{"compound": "wurtzite aluminum nitride", "space_group": "P63mc", "system": "Sb-for-Al substitution, charge state +2, free-carrier scattering neglected, directionally averaged", "method": "HSE06 (partly with r2SCAN force constants) + T-matrix and Boltzmann transport", "remark": "the same calculation in r2SCAN missed its lab check on dopants that give free carriers; the defect's scattering is probably a little low", "phonon thermal conductivity at 300 K and a defect density of 1 × 10¹⁷ cm⁻³ [W m-1 K-1]": 339, "κ_ph (T = 300 K, n_def = 1 × 10¹⁸ cm⁻³) [W m-1 K-1]": 325, "lattice thermal conductivity κ_l (300 K, 1e19 defects/cm³) [W m-1 K-1]": 259, "lattice contribution to the thermal conductivity at 300 K with 1 × 10²⁰ defects per cm³ [W m-1 K-1]": 127, "phononic thermal conductivity at 300 K with 1 × 10²¹ defects per cubic centimetre [W m-1 K-1]": 37.8}
{"compound": "gas-phase reaction HfCpCl3 + Si(NH2)4 → Hf(NH2)Cl3 + Si(NH2)3(cyclo[CHCHCHCHCH])", "system": "second reactant: a molecular model of an amino group; surface modeled: silicon nitride", "method": "r2SCAN-D4//ωB97X-D3(BJ)", "remark": "not checked against measurements", "ΔH_r(T = 298 K) [kJ mol⁻¹]": 134.0}